Computed values

At the r2SCAN+rVV10 level, the band of the O-H stretch of hydrogen-bonded OH bonded to Hf and Si (one mode per cell) at the reacting site before the step O-HfCl3* + N2H4 → O-HfCl2(NHNH2)* + HCl (earlier: HfCl4 binds at O-H and loses Cl as HCl) on hydroxylated (101) face of α-cristobalite SiO2 with 4.9 OH nm⁻² present as single silanols (A_cell = 1.6 nm²) (remark: such values missed their lab check in r2SCAN+rVV10) shows a harmonic vibrational frequency of 3537 cm-1 and a harmonic wavenumber with deuterium substituted for hydrogen of 2576 cm-1.
According to r2SCAN on r2SCAN+rVV10 geometries, one Cl2 molecule in hydrogenated amorphous silicon carbonitride (SiCN:H) with 39% H (modelled as Si36N22C28H54) (at one cell's lowest site, centred 2.85 Å from the nearest atom of the undisturbed glass, closest contact Cl to H 2.44 Å) (remark: not checked against measurements; the glass is a bond-switching model; for the intact gas, which may also react with the glass) has a dissolution energy (referenced to the free gas, negative if favorable) of -0.11 eV.